At the PET-MAD-S 1.6 (machine-learned potential) level, intermetallic TaW2Mo13 in P4/mmm, tetragonal shows a mean atomic volume of 15.9 Å^3/atom.